Nb8C3N5 [Amm2], Cl at the C position (Cl_C) (site 2 of 3), 1 in 6 by HSE => density of states within about 0.4 eV of the Fermi energy 0.278 states/eV per atom
ZrNi2Ge3 [I4/mmm], As at the Ge position (As_Ge) (5-fold site), 1 in 12 by LDA (remark: doubtful: it includes the strain energy of another functional's geometry) => energy of substitution -0.5 eV
ScAgGe [P-6m2], (11-20) surface, 6.5 Å film by r2SCAN+SOC => theoretical band-gap energy 0.0 eV
NaBaNb2O6 [P4/mmm], Sr at the Ba position (Sr_Ba), 16.7% Sr by GGA-PBEsol => density of states within about 0.4 eV of the Fermi energy 0.163 states/eV per atom
TiNiAl6 [C2] by BLYP => density of states within about 0.4 eV of the Fermi energy 0.412 states/eV per atom
ordered In0.5Al0.5N [Pmn2_1], neutral vacancy on the In sublattice (V_In) (site 2 of 2), 32-atom cell, from the pure elements by r2SCAN+D4 => formation energy 6.4 eV
AgCoF4 [Cmmm], (010) surface, 14.5 Å film by r²SCAN (remark: not the ground state) => net magnetization 0.7 μB per atom
ScSbTe [Pnma], (010) surface, 8.1 Å film by GGA-PBEsol => vacuum work function 4.5 eV